Q: What does r2SCAN+rVV10 give for rhombohedral BiAlO$_3$ (11$\bar{2}$0) with an orthorhombic perovskite CaMnO$_3$ (001) overlayer?
A: The minimum interfacial distance is 1.87 Å and the interface dipole is -0.970 eV.

Q: What does r2SCAN+rVV10 give for C2/m TiO(001) on P63/mmc CuAlO2(11-20)?
A: The minimum interfacial distance is 1.85 Å and the interface dipole is -0.447 eV.

Task: estimate the r2SCAN+rVV10 result for orthorhombic BaMgF$_4$ (010) with a body-centered cubic Nb (110) overlayer.
Answer: minimum interfacial distance 2.25 Å and interface dipole 1.95 eV

Q: What does r2SCAN+rVV10 give for Fm-3m Pt(111) on R-3 Te4O9(0001)?
A: The minimum interfacial distance is 2.35 Å and the interface dipole is 1.55 eV.

Q: What does r2SCAN+rVV10 give for I4/m Ti4O5(001) on Pm-3m BaSnO3(100)?
A: The minimum interfacial distance is 2.03 Å and the interface dipole is -1.22 eV.

Task: estimate the r2SCAN+rVV10 result for Pnma SrZnO2(100) on I-42d SiO2(110).
Answer: minimum interfacial distance 1.61 Å

Q: What does r2SCAN+rVV10 give for P63/mcm Zr5Al3C(10-10) on Cmc21 SrBi2Ta2O9(100)?
A: The minimum interfacial distance is 1.76 Å and the interface dipole is -1.30 eV.

Task: estimate the r2SCAN+rVV10 result for rutile-type CoF$_2$ (110) with a pyrite-type PdSb$_2$ (100) overlayer.
Answer: minimum interfacial distance 2.56 Å and interface dipole -1.35 eV

Task: estimate the r2SCAN+rVV10 result for Ccce AuSn4(001) on R-3m Sb2Te3(0001).
Answer: minimum interfacial distance 3.09 Å and interface dipole -0.0427 eV

Task: estimate the r2SCAN+rVV10 result for orthorhombic La$_3$TaO$_7$ (001) with a tetragonal TiAl$_3$ (001) overlayer, fit 2.
Answer: minimum interfacial distance 1.89 Å

Task: estimate the r2SCAN+rVV10 result for R-3m PdCoO2(01-12) on P21/c HfO2(11-1).
Answer: minimum interfacial distance 1.86 Å and interface dipole 0.0121 eV

Q: What does r2SCAN+rVV10 give for cubic CsH (100) with an orthorhombic Ni$_2$Si (100) overlayer?
A: The minimum interfacial distance is 1.54 Å and the interface dipole is 3.57 eV.

Task: estimate the r2SCAN+rVV10 result for monoclinic YTaO$_4$ (11$\bar{1}$) with a hexagonal TiSe (10$\bar{1}$0) overlayer.
Answer: minimum interfacial distance 2.02 Å and interface dipole 0.450 eV

Q: What does r2SCAN+rVV10 give for α-Zn$_2$SiO$_4$ (21$\bar{3}$1) with a hexagonal V$_2$AlC (0001) overlayer?
A: The minimum interfacial distance is 1.89 Å and the interface dipole is 0.715 eV.

Q: What does r2SCAN+rVV10 give for P63/mmc V2AlC(10-10) on P42/mnm MnO2(100)?
A: The minimum interfacial distance is 1.82 Å and the interface dipole is -2.66 eV.

Task: estimate the r2SCAN+rVV10 result for monoclinic Lu$_2$SiO$_5$ (11$\bar{1}$) with a hexagonal Pr (0001) overlayer.
Answer: minimum interfacial distance 2.37 Å and interface dipole 1.29 eV

Q: What does r2SCAN+rVV10 give for cubic CaSe (100) with a fcc Cu (111) overlayer?
A: The minimum interfacial distance is 2.52 Å and the interface dipole is 1.94 eV.

Q: What does r2SCAN+rVV10 give for Pm-3m Mg3NF3(100) on P4mm PbTiO3(210)?
A: The minimum interfacial distance is 1.93 Å and the interface dipole is -0.218 eV.

Q: What does r2SCAN+rVV10 give for Fm-3m Pt(111) on P63/mmc K3Sb(0001)?
A: The minimum interfacial distance is 2.57 Å and the interface dipole is 4.52 eV.

Task: estimate the r2SCAN+rVV10 result for rhombohedral ZnPtF$_6$ (01$\bar{1}$2) with a tetragonal Pt$_2$Si (101) overlayer.
Answer: minimum interfacial distance 1.63 Å and interface dipole -1.96 eV

Task: estimate the r2SCAN+rVV10 result for orthorhombic K$_2$Se$_3$ (100) with a cubic Ir (110) overlayer, fit 2.
Answer: minimum interfacial distance 2.41 Å and interface dipole 0.124 eV

Q: What does r2SCAN+rVV10 give for monoclinic ScTaO$_4$ (110) with a CsCl-type VTc (110) overlayer?
A: The minimum interfacial distance is 1.95 Å and the interface dipole is 1.26 eV.

Task: estimate the r2SCAN+rVV10 result for cubic Sc$_2$O$_3$ (110) with an orthorhombic ScSi (111) overlayer.
Answer: minimum interfacial distance 1.80 Å and interface dipole 1.95 eV

Task: estimate the r2SCAN+rVV10 result for TiO$_2$ (100) [P4$_2$/mnm] with a hexagonal Mg (10$\bar{1}$1) overlayer.
Answer: minimum interfacial distance 1.96 Å and interface dipole -1.61 eV

Q: What does r2SCAN+rVV10 give for C-type Dy$_2$O$_3$ (110) with a cubic CoSi$_2$ (110) overlayer?
A: The minimum interfacial distance is 1.75 Å and the interface dipole is 3.07 eV.

Task: estimate the r2SCAN+rVV10 result for P-6m2 MoP(0001) on C2/m AlWO4(20-1).
Answer: minimum interfacial distance 2.09 Å and interface dipole -1.36 eV

Q: What does r2SCAN+rVV10 give for tetragonal PbTiO$_3$ (100) with a face-centered cubic Ag (100) overlayer?
A: The minimum interfacial distance is 2.42 Å and the interface dipole is 0.638 eV.

Task: estimate the r2SCAN+rVV10 result for cubic HfO$_2$ (111) with a CsCl-type TbMg (111) overlayer.
Answer: minimum interfacial distance 2.02 Å and interface dipole 0.140 eV

Task: estimate the r2SCAN+rVV10 result for rhombohedral CaCN$_2$ (01$\bar{1}$2) with a hexagonal Ta$_2$AlC (0001) overlayer, fit 2.
Answer: minimum interfacial distance 2.08 Å and interface dipole 2.04 eV

Task: estimate the r2SCAN+rVV10 result for Fm-3m Rh(100) on F-43m CuI(100).
Answer: minimum interfacial distance 2.53 Å and interface dipole -0.356 eV

Q: What does r2SCAN+rVV10 give for cubic AgBr (100) with a tetragonal ZrAl$_3$ (001) overlayer?
A: The minimum interfacial distance is 2.45 Å and the interface dipole is 0.278 eV.

Q: What does r2SCAN+rVV10 give for P63/mmc Ti(0001) on Pnna GeAsSe(001)?
A: The minimum interfacial distance is 2.43 Å and the interface dipole is -0.288 eV.